Simulation summary

formula & space group & system & functional & remark & result \\
\hline
gaseous AsH2Ph & - & name: phenylarsine & ωB97M-V//ωB97X-D3(BJ) & - & positive-ion energy change on relaxing from the neutral's geometry -0.69 eV \\
gas-phase dissociative electron attachment e⁻ + MoCp(OH) → MoCp + OH⁻ & - & - & PBE0-D3(BJ)//ωB97X-D3(BJ) & not checked against measurements & reaction threshold energy from thermochemistry at 0 K 3.65 eV \\
amorphous Si3N4 with 4.3 NH2 and 4.3 NH per nm² & - & reaction N-H* + MoCl5 → N-MoCl4* + HCl at a full inhibitor layer of pinacolborane (bound by HBpin + H* → BC6H12O2* + H2; 1.7 per nm²), 1.16 nm² cell, gas at 10 Pa & transition-state theory on optB88-vdW//r²SCAN+rVV10 & not checked against measurements; its edge-sharing tetrahedra may be unusually reactive; one patch of a glass that a learned potential made; other bonds change too; the slab has a lower form; with estimated vibrations & log10 of the net turnover frequency in s⁻¹ at 250 °C, neglecting competing reactions 0.1; log10 of the net turnover frequency in s⁻¹ at 400 °C, neglecting competing reactions -0.2; log10 of the net turnover frequency in s⁻¹ at 550 °C, neglecting competing reactions -0.4 \\
β-Ga₂O₃ (C2/m) with substitutional Ti_Ga at a concentration of 1.6×10²¹ cm⁻³ (4.17% of Ga sites) & - & neutral dopant in a periodic supercell, site coordinated by 6 O, undoped r2SCAN lattice parameters, Cs site symmetry, without SOC & HSE06 on r²SCAN geometries & not checked against measurements & Ω_cell × rms electron–dopant matrix element Mkk′ for k and k′ 0.67 Å⁻¹ apart at 1.21 eV from the band edge 50 eV Å³ \\
Ti single atom + 2 V_Se2 (adjacent columns) in free-standing 1H-WSe₂ monolayer & - & - & rev-vdW-DF2 on r²SCAN+rVV10 geometries & not checked against measurements; assumes that the spin changes freely; leaving the opening costs more & energy barrier for passing through the monolayer from the landing site 1.12 eV \\
5-atom Mo cluster on α-SiO₂(101) (cristobalite) with a surface F density of 4.9 nm⁻² & - & - & r²SCAN+rVV10 & this method missed its lab check; reactions weren't searched for, so a lower one may exist & energy of the surface-bond-breaking configuration relative to the lowest-energy intact configuration -0.79 eV \\
reaction Ni(dmap)2* + O* → Ni(CH3N(CH3)CH2C(CH3)O)(dmap)* + OH* on Ni(111) & - & dmap: 1-dimethylamino-2-propoxide & harmonic transition-state theory on rev-vdW-DF2 & this method missed its lab check on barriers & log10(kf/s⁻¹) at 200 °C, per site at unit coverages 1.0; log10(kf/s⁻¹) at 300 °C, per site at unit coverages 3.3; log10(kf/s⁻¹) at 400 °C, per site at unit coverages 4.9; lg(k_rev/s⁻¹) at 300 °C, site-normalised, unit coverages 3.4 \\
AuMg₃ & P6₃/mmc & r2SCAN-relaxed structure & HSE06 + Boltzmann transport with a constant mean free path & the same calculation in r2SCAN missed its lab check & ordinary low-field Hall coefficient RH for B ∥ a at 295 K (negative for electrons) 3.07 ×10⁻¹⁰ m³/C; low-field ordinary Hall coeff. (295 K, B ∥ c, n-type negative) 1.34 ×10⁻¹⁰ m³/C; direction-averaged ordinary low-field Hall coefficient RH at 295 K (negative for electrons) 2.49 ×10⁻¹⁰ m³/C \\
bare TiN(100) & - & reaction MeSH → SMe* + H* (by S-H scission, on the surface's metal atoms; MeSH = methanethiol), 1.16 nm² cell & r²SCAN+rVV10 & a structure isn't fully relaxed & atoms-in-molecules (AIM) charge of the reacting S atom at the transition state -0.30 e; atoms-in-molecules (AIM) charge of the reacting H atom at the transition state -0.21 e \\
reaction WBr5(g) + 3/2 Si3H8(g) → WSi2(s) + 5/2 SiBr2(g) + 6 H2(g) & - & - & ωB97M-V with measured sublimation enthalpies and rev-vdW-DF2's formation energy of the solid & this method missed its lab check & reaction enthalpy at 298 K -2.16 eV \\
Σ21 (4-21)[11-2] symmetric tilt grain boundary in L12 Al3Sc & - & - & r²SCAN & - & distance from the centre of the largest interstitial void to the nearest atomic nucleus 2.40 Å \\
amorphous multicomponent oxide with In, Ga and Zn cations in a mole ratio of 1:3:2 & - & O atom (of those within 4 Å) whose 1s level changes most at an O vacancy (charge 0) & r²SCAN with half a core hole & such values missed their lab check; a learned potential made the glass & change in centroid energy of an atom's O K-edge absorption on introducing the defect, average of 16 sites -0.09 eV; shift in the center of gravity of the O K-edge absorption spectrum relative to the same atom in the defect-free structure, lowest value among 16 sites -0.50 eV; maximum signed shift among 16 sites of the O K-edge NEXAFS centroid from that of the same atom in the defect-free cell 0.46 eV; 1σ scatter of the O K-edge XAS center-of-gravity shift over 16 sites 0.24 eV; shift of the intensity-weighted mean energy of the oxygen K-edge absorption from the same atom's defect-free value, averaged across the 4 sites where the absorber is bound to 2 Ga and 1 Zn 0.07 eV; shift of the intensity-weighted mean energy of the oxygen K-edge absorption from the same atom's defect-free value, averaged across the 3 sites where the absorber is bound to 1 Ga and 3 Zn -0.04 eV \\
In/Nb co-substituted Pca2₁ HfO₂ (In on 12.5% of cation sites, Nb on 12.5% of cation sites) & - & relaxed lattice parameters and positions (zero stress), one Hf₂₄In₄Nb₄O₆₄ SQS, no configurational averaging & r²SCAN+rVV10 & not checked against measurements & a lattice parameter 5.238 Å; unit-cell dimension along the b axis 5.008 Å; lattice parameter c 5.048 Å \\
4H-SiC & P63mc & B on Si's site next to interstitial C, 4H polytype, charge 0, Cs symmetry, local vibrational mode: the 3rd highest of 5 & r²SCAN & - & harmonic vibrational frequency shift on substituting ¹³C for the defect's ¹²C -21.2 cm^-1 \\
Hf₀.₅Zr₀.₅O₂:Al (Pca2₁, 6.25% cation-site substitution, 1.56% of O sites vacant for charge balance) & - & (001) film, -1% biaxial strain, Hf₁₅Zr₁₅Al₂O₆₃ SQS cell, homogeneous polarization switching via the tetragonal phase & DFT-LDA & not checked against measurements; the tetragonal structure is distorted & ferroelectric switching energy barrier 53.6 meV per formula unit; E_reversed − E_initial (dopants fixed in place) 41.8 meV per formula unit; c-axis spontaneous polarization, half the polarization change on switching 50.5 μC/cm² \\
HfCp2Me2 adsorbed on bare Ru(0001) & - & 0.99 intact molecules per nm² & r²SCAN+rVV10 & this method missed its lab check; at best metastable, as a reacted form is lower in r2SCAN+rVV10 & adsorption energy (negative if bound) -1.96 eV \\
ZrO₂:Gd (Pca2₁, 6.25% cation-site substitution, 1.56% of O sites vacant for charge balance) & - & (001) film under 0% biaxial strain, one quasirandom Zr₃₀Gd₂O₆₃ supercell, lowest of the unconstrained polarization-reversal paths found, 32 f.u. reversed & r²SCAN & not checked against measurements & ferroelectric switching energy barrier 18.5 meV per formula unit \\
O-covered Ir(111) (0.25 ML, fcc sites, 2×2) & - & surface O atom (bonded to Ir, and to Mo of the adsorbate; 0.8 Å above the adsorbate-free surface's top heavy atom) beside intact adsorbed MoO2Cl2, at a coverage of 0.98/nm² & r²SCAN on r²SCAN+rVV10 geometries & a bond of the surface opens & net Bader charge of the oxygen atom in the ground state -0.88 e; Q_Bader of O (final state, incl. core-hole charge) -0.65 e \\
amorphous TiO2 with 4.1 OH per nm² & - & reaction O-H* + Hf(MeCp)2Me(OMe) → O-Hf(MeCp)2Me* + MeOH (Hf(MeCp)2Me(OMe) = methoxo(methyl)bis(methylcyclopentadienyl)hafnium), 1.46 nm² cell & ωB97M-V//r²SCAN+rVV10 & not checked against measurements; one patch of a glass that a learned potential made & reaction energy to the adsorbed products, relative to the separated reactants -1.61 eV; ΔEr for non-interacting reactants going to non-interacting products -1.26 eV; desorption energy of the gaseous by-product 0.34 eV \\
amorphous In-Ga-Zn oxide (In:Ga:Zn = 2:1:2) & - & O atom (bonded to 2 In and 2 Zn; 3.81 Å from the defect) at interstitial H (charge -1; as a hydroxyl; nearest metals Ga at 2.3 Å, In at 2.4 Å, Zn at 2.7 Å, In at 2.7 Å and Zn at 2.8 Å) & HSE06 on r²SCAN geometries & such values missed their lab check; a learned potential made the glass; it may ionize in a larger cell; metals trap two of the electrons, and in HSE06 such forms are almost never as stable as charge +1 & C_Q (e²qQ/h) of ¹⁷O 3.32 MHz \\
HfO₂:Ca (Pca2₁, 6.25% cation-site substitution, 3.12% of O sites vacant for charge balance) & - & (111) layer biaxially strained by 0%, one Hf₃₀Ca₂O₆₂ quasirandom cell, no configurational averaging & DFT-LDA & not checked against measurements & calculated VBM–CBM gap (counting any defect levels) 3.5 eV \\
aqueous-phase reaction between H₂O₂ and GeH(SiH₃)₃ forming H₂O and GeH(SiH₃)₂(OSiH₃) & - & un-ionized molecules at 1 M in pure water, without explicit solvation & ωB97M-V/C-PCM//B3LYP-D4 & checked against only a few measurements & reaction free energy at 25 °C -409.4 kJ mol⁻¹ \\
the gas-phase dissociation CoI(CO)⁺ → Co(CO) + I⁺ & - & - & ωB97M-V//ωB97X-D3(BJ) & not checked against measurements; includes a large, rough spin-orbit shift; a ground state's spin is unsure; spin-contaminated & ΔE of dissociation at 0 K 5.34 eV \\
I + Ba system (two neutral atoms in free space) & - & pair energy minus the sum of the isolated-atom energies, lowest state found & scalar-relativistic Hartree-Fock & not checked against measurements & two-body interaction energy at 0.35 Å separation 10497.7 eV; two-body interaction energy at 0.4 Å separation 7306.6 eV; two-body interaction energy at 0.45 Å separation 5239.0 eV; two-body interaction energy at 0.5 Å separation 3836.1 eV; two-body interaction energy at 0.6 Å separation 2122.8 eV; two-body interaction energy at 0.7 Å separation 1296.6 eV \\